First-principles data

compound	system	functional	length of the shortest adsorbate-to-surface N-Ti bond [Å]	length of the shortest adsorbate-to-surface Ta-N bond [Å]	length of the shortest adsorbate-to-surface H-Ti bond [Å]	largest-magnitude change in Ta-N bond length on adsorption (signed) [Å]	largest-magnitude change in C-N bond length on adsorption (signed) [Å]	largest-magnitude change in C-H bond length on adsorption (signed) [Å]
Ta(NMe2)5 adsorbed on bare TiN(100)	undissociated, 0.86 molecules/nm²	r²SCAN+rVV10	2.19	2.22	2.15	0.345	0.031	-0.020